First-principles data

trigonal Mg1 O2 Zn1 in P3m1, #156, +1.5% biaxial strain in the (0001) plane; rigid-ion Morse (force field); strain energy Es: 2.187 meV per atom; half-trace of the in-plane stress tensor (compression negative): 1.813 GPa
hexagonal Au2 Cu1 In1 in P-6m2, #187; PET-OMAD-S (machine-learned potential); ΔEf: 0.04 eV per atom